Calculated properties

Task: estimate the BEEF-vdW result for Mo3Pt5 (Cmmm, #65).
Answer: E_form -0.18 eV atom⁻¹